Simulation summary

crystal; symmetry; system; method; energy of formation [eV]
Be9Zn3As4Te6; C222; neutral tellurium vacancy defect, Te-rich; DFT-HSE06; 4.56
tetragonal yttrium oxide fluoride; -; neutral oxygen vacancy defect, O-rich; DFT-r2SCAN; 7.06
Sr7Nb6O21; R-3; neutral oxygen vacancy defect, O-rich; DFT-r2SCAN; 5.89
delafossite LaCuO2; -; neutral copper vacancy defect, Cu-rich; DFT-r2SCAN; 1.76
Zn2SiO4; R-3; neutral O vacancy, O-rich; DFT-HSE06; 5.09
Pt2Bi5; C2/c; neutral Pt vacancy, Pt-rich; r2SCAN+rVV10; 1.55
W3TeF16; P1; neutral W vacancy, W-rich; r2SCAN+rVV10; 2.06
BaPdPt2; C2/m; neutral palladium vacancy defect, Pd-rich; DFT-r2SCAN; 0.99
Ni27MnO28; C2/m; neutral Ni vacancy, Ni-rich; r2SCAN+U; 1.64
CsAgPt3Se4; P6/mmm; neutral silver vacancy defect, Ag-rich; r2SCAN+rVV10; -0.13
SrInVO5; C2/c; neutral oxygen vacancy defect, O-rich; DFT-r2SCAN; 3.13
Ti22Ta2O49; Pmm2; neutral oxygen vacancy defect, O-rich; r2SCAN+U; 0.32
PZT 40/60 (Pb5Zr2Ti3O15); Pmm2; neutral oxygen vacancy defect, O-rich; DFT-HSE06; 4.65
Na2Mo3Te4; P-1; neutral tellurium vacancy defect, Te-rich; DFT-r2SCAN; 2.48
V2SiO4; Imma; neutral Si vacancy, Si-rich; DFT-r2SCAN; 2.43
SrHf(AsO4)2; C2/m; neutral oxygen vacancy defect, O-rich; DFT-r2SCAN; 1.91
Ca2SnO4; Pbam; neutral O vacancy, O-rich; DFT-r2SCAN; 4.94
BaAc5Te8; I-4; neutral Te vacancy, Te-rich; r2SCAN+rVV10; 3.90
K12Hg2BiTe5; R3m; neutral tellurium vacancy defect, Te-rich; r2SCAN+rVV10; 3.88
Pb3CdRu4O14; R-3m; neutral oxygen vacancy defect, O-rich; r2SCAN+U; 1.08
Cu13Ta3Nb9O36; P1; neutral oxygen vacancy defect, O-rich; DFT-r2SCAN; 4.34
Na3Sc2V3O12; Ia-3d; neutral oxygen vacancy defect, O-rich; r2SCAN+U; 5.34
Ag2HgGeTe2Se2; C2; neutral silver vacancy defect, Ag-rich; r2SCAN+rVV10; 0.24
Zr5Pt2In4; Pnma; neutral indium vacancy defect, In-rich; DFT-r2SCAN; 2.21
Hf2Sn; C2/m; neutral hafnium vacancy defect, Hf-rich; DFT-r2SCAN; 1.33
NaAg2Te2; P-3m1; neutral sodium vacancy defect, Na-rich; DFT-r2SCAN; 2.35
La3Ag4Zn2As6; P31m; neutral lanthanum vacancy defect, La-rich; DFT-r2SCAN; 6.00
K6Fe6SnSi17O48; P1; neutral oxygen vacancy defect, O-rich; r2SCAN+U; 2.60
Ca4Ge2S3; P63/mmc; neutral sulfur vacancy defect, S-rich; r2SCAN+rVV10; 5.39
AgIn2GaTe3Se2; P1; neutral silver vacancy defect, Ag-rich; r2SCAN+rVV10; 0.81
LiSbTe2; R-3m; neutral antimony vacancy defect, Sb-rich; r2SCAN+rVV10; 1.24
Li6CdZn5V5SbO24; P1; neutral oxygen vacancy defect, O-rich; DFT-PBEsol; 1.58